formula, space group, theory, elastic constant C44 [GPa], Poisson's ratio (Hill average), longitudinal speed of sound in a polycrystal [km/s], transverse speed of sound in a polycrystal [km/s], elastic Debye temperature [K]
ZrVNi2Ge4, P4mm, SevenNet-l3i5 (machine-learned potential), 58.57, 0.307, 4.990, 2.635, 355.9
Fe2Ni3Ge, "P-3m1, #164", SevenNet-l3i5 (machine-learned potential), 30.97, 0.410, 4.848, 1.890, 280.9